DFT results

Crystal  Case  Theory  Remark  Result
supported Ru_6 cluster on bare TiN(111), Ti-terminated  most stable cluster geometry obtained, surface reaction not included  RPBE  the same calculation in r2SCAN+rVV10 missed its lab check; a much lower form may have been missed; a larger cell may hold a lower, longer shape; the program warned about an electronic state; the slab's magnetism may be an artefact  Eb/n relative to isolated adatoms (positive = attractive) -0.09 eV; detachment energy of one atom to an isolated adatom 0.07 eV
a 2-atom Ir cluster on bare TaC(100)  lowest form found, unreacted with the surface  RPBE  the same calculation in r2SCAN+rVV10 missed its lab check  Eb/n relative to isolated adatoms (positive = attractive) 0.42 eV; detachment energy of one atom to an isolated adatom 0.84 eV; ΔE per atom relative to bulk metal 1.11 eV; average energy per atom needed to remove all atoms of the cluster from the surface to vacuum as free atoms 5.42 eV
a 6-atom Mo cluster on bare β-Si3N4(0001)  lowest form found, unreacted with the surface  r2SCAN+rVV10  this method missed its lab check; the surface is metastable, as it has a lower form; the flat form isn't level  Eb/n relative to isolated adatoms (positive = attractive) -0.20 eV; ΔE per atom relative to bulk metal 1.08 eV; average energy per atom needed to remove all atoms of the cluster from the surface to vacuum as free atoms 4.91 eV; reaction energy for dissociation into adsorbed fragments of 4 and 2 atoms -0.92 eV; reaction energy for dissociation into adsorbed fragments of 3 and 3 atoms -1.46 eV
supported Ti_2 cluster on bare GaAs(110)  minimum-energy geometry found, adsorbate–surface reaction allowed  GGA-PBEsol  the same calculation in r2SCAN+rVV10 missed its lab check; it reacts with the surface, and a lower structure may well be missing  Eb/n relative to isolated adatoms (positive = attractive) 0.64 eV; ΔE per atom relative to bulk metal 0.74 eV; average energy per atom needed to remove all atoms of the cluster from the surface to vacuum as free atoms 5.08 eV
Mo_3 supported on Si(100)(2×1)-Cl, two Cl per dimer (one on each dimer atom)  minimum-energy geometry found, adsorbate–surface reaction allowed  r2SCAN+rVV10  this method missed its lab check; an atom lies within the surface; includes the cost of raising sunken adatoms to the surface; it reacts with the surface, and a lower structure may well be missing  Eb/n relative to isolated adatoms (positive = attractive) 1.32 eV
In_3 cluster adsorbed on W(110)  most stable cluster geometry obtained, surface reaction not included  RPBE  the same calculation in r2SCAN+rVV10 missed its lab check  Eb/n relative to isolated adatoms (positive = attractive) 0.10 eV; detachment energy of one atom to an isolated adatom 0.17 eV; average energy per atom needed to remove all atoms of the cluster from the surface to vacuum as free atoms 2.65 eV
Sn_4 cluster on the clean α-Al2O3(0001) surface  most stable cluster geometry obtained, surface reaction not included  r2SCAN+rVV10  this method missed its lab check; the flat form isn't level  Eb/n relative to isolated adatoms (positive = attractive) 1.09 eV; detachment energy of one atom to an isolated adatom 1.43 eV; average energy per atom needed to remove all atoms of the cluster from the surface to vacuum as free atoms 3.00 eV; reaction energy for dissociation into adsorbed fragments of 2 and 2 atoms 2.13 eV
a 6-atom Cu cluster on θ-TaN(0001), with a full layer of NH in the places of the next N  lowest form found, unreacted with the surface  GGA-PBEsol  the same calculation in r2SCAN+rVV10 missed its lab check; an idealized termination  Eb/n relative to isolated adatoms (positive = attractive) 0.52 eV; detachment energy of one atom to an isolated adatom 0.92 eV; ΔE per atom relative to bulk metal 1.54 eV; average energy per atom needed to remove all atoms of the cluster from the surface to vacuum as free atoms 2.54 eV; reaction energy for dissociation into adsorbed fragments of 4 and 2 atoms 1.69 eV; reaction energy for dissociation into adsorbed fragments of 3 and 3 atoms 1.00 eV
6-atom Cu cluster on bare hexagonal La2O3(0001)  most stable cluster geometry obtained, surface reaction not included  rev-vdW-DF2  the same calculation in r2SCAN+rVV10 missed its lab check  Eb/n relative to isolated adatoms (positive = attractive) 1.38 eV; detachment energy of one atom to an isolated adatom 2.11 eV; ΔE per atom relative to bulk metal 1.14 eV; average energy per atom needed to remove all atoms of the cluster from the surface to vacuum as free atoms 2.46 eV; reaction energy for dissociation into adsorbed fragments of 4 and 2 atoms 1.85 eV; reaction energy for dissociation into adsorbed fragments of 3 and 3 atoms 2.49 eV
supported Rh_4 cluster on bare GaN(10-10)  most stable cluster geometry obtained, surface reaction not included  HSE06+D3(BJ)//r2SCAN+rVV10  the same calculation in r2SCAN+rVV10 missed its lab check; a larger cell may hold a lower, longer shape  Eb/n relative to isolated adatoms (positive = attractive) 0.66 eV; average energy per atom needed to remove all atoms of the cluster from the surface to vacuum as free atoms 3.50 eV; reaction energy for dissociation into adsorbed fragments of 2 and 2 atoms 0.36 eV
a 2-atom Ni cluster on Ru(0001), with a quarter layer of O in hcp hollows (2×2)  lowest form found, unreacted with the surface  r2SCAN+rVV10  this method missed its lab check; the slab's magnetism may be an artefact  Eb/n relative to isolated adatoms (positive = attractive) 0.28 eV; detachment energy of one atom to an isolated adatom 0.56 eV; ΔE per atom relative to bulk metal 1.11 eV; average energy per atom needed to remove all atoms of the cluster from the surface to vacuum as free atoms 3.74 eV
Al_5 cluster adsorbed on Cu(111)  most stable cluster geometry obtained, surface reaction not included  GGA-PBEsol  the same calculation in r2SCAN+rVV10 missed its lab check; a larger cell may hold a lower, longer shape  Eb/n relative to isolated adatoms (positive = attractive) 0.44 eV; detachment energy of one atom to an isolated adatom 0.86 eV; ΔE per atom relative to bulk metal -0.01 eV; average energy per atom needed to remove all atoms of the cluster from the surface to vacuum as free atoms 3.82 eV; reaction energy for dissociation into adsorbed fragments of 3 and 2 atoms 1.08 eV
Cu_6 on the (101) surface of α-cristobalite SiO2 bearing 4.9 Cl atoms per nm²  most stable cluster geometry obtained, surface reaction not included  HSE06+D3(BJ)//r2SCAN+rVV10  the same calculation in r2SCAN+rVV10 missed its lab check  Eb/n relative to isolated adatoms (positive = attractive) 1.57 eV; average energy per atom needed to remove all atoms of the cluster from the surface to vacuum as free atoms 1.85 eV
Ru_6 adsorbed on pristine β-Mo2N(001)  most stable cluster geometry obtained, surface reaction not included  r2SCAN+rVV10  this method missed its lab check; a larger cell may hold a lower, longer shape; rests on an intact structure that is metastable against reacting with the surface; the slab's magnetism may be an artefact  Eb/n relative to isolated adatoms (positive = attractive) 0.38 eV; detachment energy of one atom to an isolated adatom 0.45 eV; reaction energy for dissociation into adsorbed fragments of 4 and 2 atoms 1.28 eV; reaction energy for dissociation into adsorbed fragments of 3 and 3 atoms 1.38 eV
Ta6 cluster on freestanding monolayer MoS2 with one in 16 top S atoms missing  most stable cluster geometry obtained, surface reaction not included  r2SCAN+rVV10  this method missed its lab check; each separated part has a vacancy of its own; rests on an intact structure that is metastable against reacting with the surface  Eb/n relative to isolated adatoms (positive = attractive) -0.13 eV; detachment energy of one atom to an isolated adatom 0.96 eV; reaction energy for dissociation into adsorbed fragments of 4 and 2 atoms 1.45 eV; reaction energy for dissociation into adsorbed fragments of 3 and 3 atoms 2.10 eV
supported Ta_5 cluster on bare TiC(100)  most stable cluster geometry obtained, surface reaction not included  r2SCAN+rVV10  this method missed its lab check; rests on an intact structure that is metastable against reacting with the surface  Eb/n relative to isolated adatoms (positive = attractive) 0.97 eV; detachment energy of one atom to an isolated adatom 0.83 eV; ΔE per atom relative to bulk metal 1.64 eV; average energy per atom needed to remove all atoms of the cluster from the surface to vacuum as free atoms 6.66 eV; reaction energy for dissociation into adsorbed fragments of 3 and 2 atoms 2.31 eV